Simulation summary

With rev-vdW-DF2, we obtain for monoclinic As2SiTeO8 (space group Pm) a mean distance from the Te site to its 4 nearest neighbours of 2.011 Å. Calculations on monoclinic ordered Mg0.125Zn0.875Te (space group Pm) with DFT (PBEsol) yield a mean distance from the Te site to its 4 nearest neighbours of 2.651 Å. With DFT (PBE), we obtain for monoclinic ordered Mg0.5Cd0.25Zn0.25Te (space group Pm) a mean distance from the Te site to its 4 nearest neighbours of 2.797 Å. With DFT-LDA, we obtain for MoReC2Te2 (space group P2/m) a mean distance from the Te site to its 4 nearest neighbours of 2.738 Å.